First-principles data

formula & space group & system & method & result \\
\hline
CdMg5O6 & P2/m & on the lattice of Mg5ZnO6 & M06 & calculated smallest direct gap 6.037 eV \\
Ga3In3As2Sb4 & Pmm2 & - & DFT-r2SCAN & lattice constant a 4.377 Å; cell length b 4.377 Å; c lattice constant 18.64 Å; density 5.536 g/cm³; avg. NN distance rNN 2.656 Å \\